Calculated properties

gas-phase dissociative electron attachment e⁻ + Sn(tBu) → Sn + tBu⁻ | r2SCAN-D4//ωB97X-D3(BJ) (remark: not checked against measurements; an atom's spin-orbit lowering may be too small) | thermodynamic threshold energy at 0 K 1.80 eV
gas-phase dissociative ionization e⁻ + RhCp(NCMe) → RhCp + MeCN⁺ + 2 e⁻, NCMe: acetonitrile | ωB97M-V//ωB97X-D3(BJ) (remark: not checked against measurements) | thermodynamic threshold energy at 0 K 12.84 eV